Zr2ReRu5B [No. 107] by r2SCAN => net moment 0.00 μB per atom
NbSe2Cl2 [No. 12] by PBE => net moment 0.00 μB per atom
Ba2YAlSe5 [No. 11] by r²SCAN+rVV10 => net moment 0.00 μB per atom
ordered K0.5Na0.5NO3 [No. 148] by r2SCAN => net moment 0.00 μB per atom
Cs2Tl2IrO4 [C2/m] by r²SCAN+rVV10 => net moment 0.00 μB per atom
BeAl2SeS3 [No. 44] by PBE => net moment 0.00 μB per atom
Na6BeO4 [No. 186] by r2SCAN => net moment 0.00 μB per atom
ZnIn2Te4 [No. 121] by r²SCAN+rVV10 => net moment 0.00 μB per atom
SiS2 [P3121] by r²SCAN+rVV10 => net moment 0.00 μB per atom
RbReO4 [No. 121] by optB86b-vdW => net moment 0.00 μB per atom
rock-salt MnSe by PBE => net moment 0.00 μB per atom
As3PO2S4 [No. 2] by r²SCAN+D4 => net moment 0.00 μB per atom
MAX-phase Cr2GaN by PBEsol => net moment 0.00 μB per atom
Na2CdSn [No. 194] by PBE => net moment 0.00 μB per atom
Cs2Cu3S4 [No. 69] by r2SCAN => net moment 0.00 μB per atom
beta-NaFeO2-type LiInSe2 by PBE => net moment 0.00 μB per atom